Calculated properties

Q: What does r2SCAN+rVV10 give for a Cl atom (in Cl3Si; bonded to Si) of the adsorbed product of the step SiCl4 → SiCl3* + Cl* on bare Co(0001) (coverage 1.19 per nm²) (remark: the product may have lower forms)?
A: The internuclear distance of the chlorine-silicon bond is 2.06 angstrom and the z coordinate relative to the highest non-hydrogen atom of the slab without adsorbate is 3.6 angstrom.

Q: What does r2SCAN+rVV10 give for a Cl atom (bonded to Si of the surface) of reacted MoOCl4 (split into Cl2MoO (on Co and Si), Cl (on Si) and Cl (on Co and Si)) on bare CoSi2(111), ending in a Si-Co-Si trilayer (coverage 0.91 per nm²) (remark: other products may be lower)?
A: The Cl–Si bond length to the surface is 2.08 angstrom and the z coordinate relative to the highest non-hydrogen atom of the slab without adsorbate is 2.6 angstrom.

Task: estimate the r2SCAN+rVV10 result for a Cl atom (bonded to Si of the surface) of reacted ClF3 (split into Cl (on Si), 2 × F (on Si) and Cl2FSi (with Cl2Si from the slab, with no bond to the surface)) on Cl-capped Si(111) with Cl bonded 1:1 to the top-layer Si atoms (coverage 0.87 per nm²) (remark: other products may be lower).
Answer: Cl–Si bond length to the surface 2.11 angstrom and z coordinate relative to the highest non-hydrogen atom of the slab without adsorbate -1.2 angstrom

Q: What does DFT-r2SCAN give for Cl on C's site next to Ga on Si's site in 4H-SiC (P63mc) (4H polytype, charge -1, C1 but nearly Cs symmetry)?
A: The defect bond length d_Cl-Si (shortest) is 2.164 angstrom and the total spin magnetic moment is 1 μB.

Q: What does r2SCAN+rVV10 give for a Cl atom (bonded to Si, and to Si of the surface) of intact adsorbed SiH2Cl2 on clean β-Si3N4(10-10) surface (coverage 0.76 per nm²) (remark: at best metastable, as a reacted form is lower)?
A: The internuclear distance of the chlorine-silicon bond is 2.27 angstrom, the Cl–Si bond length to the surface is 2.26 angstrom and the z coordinate relative to the highest non-hydrogen atom of the slab without adsorbate is 2.5 angstrom.

Q: What does r2SCAN+rVV10 give for a Cl atom (bonded to Si, and to Ti of the surface; one of 2 alike) of intact adsorbed SiH2Cl2 on bare anatase TiO2(101) (coverage 0.86 per nm²) (remark: at best metastable, as a reacted form is lower)?
A: The internuclear distance of the chlorine-silicon bond is 2.06 angstrom, the Cl–Ti bond length to the surface is 2.95 angstrom and the z coordinate relative to the highest non-hydrogen atom of the slab without adsorbate is 1.9 angstrom.